Q: What does vdW-DF-C09 give for Pt3TeSSe4 [Cm, #8] (remark: doubtful: it includes the strain energy of another functional's geometry)?
A: The formation energy referenced to the C2/m phases of Pt3S2Se4 and Pt3Te2Se4 is 6.454 meV/atom.